one extra H2O molecule (intact or dissociated into two OH groups) in low-density a-InGaZnO4 (5.53 g/cm³), at a site beside a void where it rests at charge 0 as two hydroxyls, with O bonded to Ga at 1.87 Å, Zn at 1.94 Å, and O bonded to Zn at 2.02 Å, Zn at 2.02 Å, In at 2.42 Å
functional: HISS
remark: a learned potential made the glass; not checked against measurements, and a related check on crystals missed; one site in one model
reaction energy for dissociation of the molecule into two hydroxyls: 0.01 eV